Al4Cr2O9 (P-3c1) / r2SCAN+U / field gradient Vzz (Cr): 0.54 ×10²¹ V/m² / field gradient's asymmetry (Cr): 0.02 / quadrupole coupling size (Cr): 1.96 MHz / highest NQR line (Cr): 0.979 MHz
Y8ZnTe4Se3 (R-3m) / r2SCAN+rVV10 / field gradient Vzz (Zn): -0.32 ×10²¹ V/m² / field gradient's asymmetry (Zn): 0.00 / quadrupole coupling size (Zn): 0.951 MHz / highest NQR line (Zn): 0.285 MHz / field gradient Vzz (Se): 2.11 ×10²¹ V/m² / field gradient's asymmetry (Se): 0.63
C19H15BINO2 (P-1, #2) / r2SCAN+rVV10 / field gradient Vzz (B): 3.02 ×10²¹ V/m² / field gradient's asymmetry (B): 0.30 / quadrupole coupling size (B): 2.96 MHz / highest NQR line (B): 1.50 MHz / field gradient Vzz (N): -7.18 ×10²¹ V/m² / field gradient's asymmetry (N): 0.04
Ba2N3Ru (Cmce, #64) / r2SCAN / field gradient Vzz (Ru): -5.88 ×10²¹ V/m² / field gradient's asymmetry (Ru): 0.80 / quadrupole coupling size (Ru): 65.4 MHz / highest NQR line (Ru): 17.9 MHz
Ge2PdSc6 (P-62m, #189) / r2SCAN / field gradient Vzz (Pd): 12.5 ×10²¹ V/m² / field gradient's asymmetry (Pd): 0.00 / quadrupole coupling size (Pd): 199 MHz / highest NQR line (Pd): 59.6 MHz / field gradient Vzz (Ge): 3.53 ×10²¹ V/m² / field gradient's asymmetry (Ge): 0.00
ZrTiAl2 (P4/mmm) / r2SCAN / field gradient Vzz (Zr): 2.68 ×10²¹ V/m² / field gradient's asymmetry (Zr): 0.00 / quadrupole coupling size (Zr): 11.4 MHz / highest NQR line (Zr): 3.43 MHz / field gradient Vzz (Ti): 2.84 ×10²¹ V/m² / field gradient's asymmetry (Ti): 0.00
GeO2V (C2/m, #12) / r2SCAN+U / field gradient Vzz (Ge): 7.84 ×10²¹ V/m² / field gradient's asymmetry (Ge): 0.09 / quadrupole coupling size (Ge): 37.2 MHz / highest NQR line (Ge): 6.19 MHz / field gradient Vzz (V): -7.07 ×10²¹ V/m² / field gradient's asymmetry (V): 0.62
BiNaO2 (C2/c, #15) / r2SCAN / field gradient Vzz (Na): -1.19 ×10²¹ V/m² / field gradient's asymmetry (Na): 0.05 / quadrupole coupling size (Na): 2.99 MHz / highest NQR line (Na): 1.50 MHz / field gradient Vzz (Bi): -58.7 ×10²¹ V/m² / field gradient's asymmetry (Bi): 0.77